First-principles data

hafnium monosilicide (Pnma), antisite Hf on the Si sublattice (Hf_Si)
functional: r2SCAN meta-GGA
relaxation volume (192-site supercell): 14.2 Å³
distance from the defect atom to the nearest Si atom: 2.60 Å
displacement of the Hf defect atom from the center of its site: 0.26 Å
Bader charge of the Hf defect atom: 0.17 e